Simulation summary

(CH3)3CNH2(ads) on Mo(321) by rev-vdW-DF2 → minimum adsorbate–surface N–Mo distance 2.29 Å, C-C bond length of the adsorbed species 1.53 Å, internal C-N bond length of the adsorbate 1.50 Å